Simulation summary

## MnFeSSe (Pmm2, No. 25), sheet, 2 monolayers
LDA results
remark: doubtful: the cells may be in different spin or electronic states, so their differences needn't come from the stated change
magnetic moment: 0.25 μB/atom

## (010) HfVO4 surface (Cmmm, No. 65), d_slab = 13.3 Å
revPBE results
remark: doubtful
magnetic moment: 0.17 μB/atom

## CrSBr (Pmmn, No. 59), sheet, 2 monolayers
PBE results
magnetic moment: 1.00 μB/atom

## D03 Fe3Ga (Fm-3m), (110) surface, 8.0 Å film
PBEsol results
magnetic moment: 1.68 μB/atom